Calculated properties

[BEEF-vdW] TaRu7 in P-6m2: computed band gap E_g = 0.00 eV